First-principles data

When Zr5VRu4 [P4/mmm] is calculated with hybrid DFT (HSE06) (remark: not the ground state; doubtful), the average DOS within approximately ±0.2 eV of the Fermi level is 0.477 states/eV per atom.
We ran DFT (r2SCAN) on the (100) facet of MoZrGe [#62] (7.0 Å slab) and found that its average DOS within approximately ±0.2 eV of the Fermi level is 0.680 states/eV per atom.
When Ti4GaC2S [P-6m2] is calculated with r2SCAN+D3(BJ)-ATM, the average DOS within approximately ±0.2 eV of the Fermi level is 0.274 states/eV per atom.
We ran hybrid DFT (HSE06) on a (0001) film of Sc2Ni6Si (about 11 Å thick (on the ordered crystal's own axes)) and found that its average DOS within approximately ±0.2 eV of the Fermi level is 0.209 states/eV per atom.
When the (10-11) surface of Ti3Nb2Al2 [R-3m] (7.6 Å film) is calculated with r2SCAN+rVV10, the average DOS within approximately ±0.2 eV of the Fermi level is 1.250 states/eV per atom.
We ran DFT-LDA on CrU2N3 [#71] and found that its average DOS within approximately ±0.2 eV of the Fermi level is 1.463 states/eV per atom and its largest local magnetic moment (spin contribution) is 0.000 Bohr magnetons.
When a 2D form of MoTaS2Se2 [#10] (1-layer) is calculated with rev-vdW-DF2, the average DOS within approximately ±0.2 eV of the Fermi level is 0.581 states/eV per atom.
We ran HISS on the (10-10) facet of Al3Au2IrHf3 [#189] (11.6 Å slab) and found that its average DOS within approximately ±0.2 eV of the Fermi level is 0.311 states/eV per atom.